DFT results

We ran HSE06 on Al4GeO8 (space group No. 115) and found that its calculated least direct gap is 5.81 eV, its density is 4.27 g/cm³ and its energy above competing phases is 24 meV/atom. In the lab, Al4GeO8 (phase not stated) shows a density of 3.63 g/cm³.

When RuGa2O6 (space group No. 150) is calculated with r2SCAN, the net moment is 0.2 μB per atom.

When NaSbO3 (sodium antimonate) (space group No. 15) is calculated with r2SCAN, the net moment is 0.0 μB per atom.

When RuAg2CO2F6 (space group No. 2) is calculated with r2SCAN, the volume is 16 Å³ per atom.

When wurtzite InN (space group P63mc) is calculated with r2SCAN, the density is 6.86 g/cm³ and the cohesive energy is 3.69 eV/atom. Experiment gives it a density of 6.88 g/cm³ and a cohesive energy of 3.86 eV per atom (heats of formation).

We ran r2SCAN, quasi-harmonic to first order on BaOsO3 (space group Pm-3m) and found that its mean linear thermal expansion at 300 K by r2SCAN is 8.2 10⁻⁶/K, its mean linear thermal expansion from 300 to 1000 K by r2SCAN is 9.4 10⁻⁶/K, its mean Grüneisen parameter at 300 K by r2SCAN is 1.72 and its thermal pressure coefficient at 300 K by r2SCAN is 4.63 MPa/K.

When Hf2PNSe (space group R-3m) is calculated with r2SCAN+rVV10, the density is 8.78 g/cm³, the energy above competing phases is 77 meV/atom, the cohesive energy is 6.46 eV/atom and the states at Fermi level is 0.03 per eV per atom.

When WRh2O7 (space group No. 2) is calculated with r2SCAN+rVV10, the calculated band gap is 0.0 eV.

When NbFeCaSrO6 (space group No. 15) is calculated with HSE06, the mean altermagnetic splitting in HSE06 is 0.097 eV.

We ran r2SCAN on Co6CrTi3Si2 (space group No. 156) and found that its shear modulus is 88 GPa and its Young's modulus is 228 GPa.

When ScKTe2 (space group No. 166) is calculated with r2SCAN+rVV10, the shear modulus is 22 GPa and the Young's modulus is 55 GPa.

We ran r2SCAN on Sc7Si3 (space group P312) and found that its volume is 21 Å³ per atom.